When the reaction O-AlEt2* + H → O-AlEt* + C2H6 (ligand's removal by a hydrogen atom; following O-H* + AlEt3 → O-AlEt2* + C2H6; the grafted Al is bonded to one O and one OH of the surface) on (101)-oriented alpha-cristobalite SiO₂ with a silanol number of 4.9 OH/nm2 (all single silanols) (periodic cell with a 1.63 nm² cross section) is calculated with r2SCAN+rVV10 (remark: not checked against measurements), the reactant adsorption energy (negative if bound) is -0.06 eV, the energy of the separated products relative to the separated reactants is -1.01 eV, the energy of reaction with all products still adsorbed, relative to the isolated reactants is -1.29 eV and the ΔE for desorption of the volatile product is 0.29 eV.